Computed values

Within rev-vdW-DF2, AlH adsorbed on the Al/Ru termination of RuAl(110) is found to have a minimum adsorbate–surface Al–Ru distance of 2.38 angstrom, a d$_{min}$(Al_ads-Al_surf) of 2.85 angstrom, a minimum adsorbate–surface H–Ru distance of 1.70 angstrom and an Al–H bond distance in the adsorbate of 1.92 angstrom.